Calculations on Y2PdCu3Ge4 (yttrium palladium copper germanide) (No. 115) with r²SCAN yield an average net Bader charge per Y atom of 1.74 e, an average net Bader charge per Pd atom of -0.75 e, an average net Bader charge per Cu atom of -0.33 e and an average net Bader charge per Ge atom of -0.44 e.